DFT results

According to PBEsol+D3(BJ), Na4SnO3 (Cc) (-2.4% biaxial strain in the (100) plane, other dimensions held) has a me* of 1.51 m0. At the r2SCAN level, In3P2As (Imm2, no. 44) shows an E_f of -0.38 eV/atom. According to PET-OMat-S+D3(BJ) (machine-learned potential), MgZn3O4 (P3m1) (+2% biaxial strain in the (0001) plane) has an elastic strain energy of 5.835 meV atom⁻¹ and a mean in-plane normal stress in the tension-positive convention of 3.757 GPa. At the LDA level, Ag2CuSn (P-6m2, no. 187) (under an applied pressure of 4 GPa) shows a V/N of 16.4 Å³ per atom.